crystal & space group & theory & remark & formation energy referenced to the R$\bar{3}$m phases of Ca$_2$RuZn$_3$ and Cd$_2$RuZn$_3$ [meV atom⁻¹] \\
\hline
CaCdRuZn3 & R3m, No. 160 & PET-OMAD-S (machine-learned potential) & doubtful: the cell and its end members may not have kept one structure & -77.15 \\